According to r²SCAN, the 84 O atoms in amorphous In-Zn oxide (In:Zn = 1:2) (defect-free, quenched sample 4) (remark: not checked against measurements; a learned potential made the glass) has an initial-state ΔBE(O 1s), avg. of the 6 atoms bonded to 4 Zn vs. avg. of all O of 0.10 eV.